Computed values

Be3InPAs2 [P-6m2]; PET-OMat-S (machine-learned potential); ΔE_f: 0.0 eV atom⁻¹
monoclinic ordered AlAs0.75Sb0.25 [Cm]; r2SCAN+rVV10 (remark: doubtful: it includes the strain energy of another functional's geometry); ΔE_f: -0.5 eV atom⁻¹
Sn6GeC9 [R3m]; DFT-PBE; ΔE_f: 1.0 eV atom⁻¹
trigonal Al3As5Ga3Sb [P3m1]; PET-OMat-S (machine-learned potential); ΔE_f: -0.4 eV atom⁻¹
La2V2O7 [I41/a]; PBE+U; ΔE_f: -3.2 eV atom⁻¹
rhombohedral calcium aluminum tin oxide CaAl2SnO6 [R32]; DFT-r2SCAN; ΔE_f: -2.8 eV atom⁻¹
Pb3Si3CGe5 [P3m1]; SCAN (remark: doubtful: it includes the strain energy of another functional's geometry); ΔE_f: 0.4 eV atom⁻¹
monoclinic Ge3Ir3PdSi [Pm]; DFT-PBEsol; ΔE_f: -0.5 eV atom⁻¹
rhombohedral Ni3In2 intermetallic [R-3m]; DFT-PBEsol (remark: doubtful: it includes the strain energy of another functional's geometry); ΔE_f: -0.2 eV atom⁻¹
trigonal mercury zinc oxide HgZn5O6 [P3m1]; SevenNet-0 (machine-learned potential); ΔE_f: -1.2 eV atom⁻¹
trigonal BGa2InN4 [P3m1]; PET-OMat-S (machine-learned potential); ΔE_f: -0.2 eV atom⁻¹
rhombohedral C3GePb4 [R3m]; SCAN (remark: doubtful: it includes the strain energy of another functional's geometry); ΔE_f: 1.2 eV atom⁻¹
hexagonal Mg2GdAg9 intermetallic [P63/mmc]; PBE+U; ΔE_f: -0.1 eV atom⁻¹
Zn3Se2S [Cmc21]; DFT-PBEsol; ΔE_f: -0.7 eV atom⁻¹
cubic CoO3Sr; DFT-PBEsol; ΔE_f: -1.8 eV atom⁻¹
rhombohedral yttrium aluminum oxide YAlO3 [R3m]; DFT-r2SCAN; ΔE_f: -3.6 eV atom⁻¹ [measured: YAlO3 (perovskite, Pnma): formation enthalpy -1813.4 kJ/mol (298 K)]
HfFe2 [Fd-3m]; DFT-r2SCAN (remark: doubtful: it includes the strain energy of another functional's geometry); ΔE_f: -0.2 eV atom⁻¹
CaOsS3 [Pm-3m]; BLYP; ΔE_f: -0.4 eV atom⁻¹
tetragonal hafnium tantalum germanide HfTaGe2 [P4/mmm]; DFT (LDA); ΔE_f: -0.3 eV atom⁻¹
ReRh [P4/mmm]; DFT-PBE; ΔE_f: -0.1 eV atom⁻¹
hexagonal cadmium aluminum tin oxide CdAl2SnO6 [P-6m2]; SCAN (remark: doubtful: it includes the strain energy of another functional's geometry); ΔE_f: -1.8 eV atom⁻¹
hexagonal potassium chromium fluoride K3Cr2F9 [P63/mmc]; PBE+U; ΔE_f: -3.1 eV atom⁻¹
tetragonal LiYO2 [I41/amd]; DFT-PBEsol; ΔE_f: -3.0 eV atom⁻¹
AlGaMgO4 [R3m]; DFT-PBEsol (remark: doubtful: it includes the strain energy of another functional's geometry); ΔE_f: -2.4 eV atom⁻¹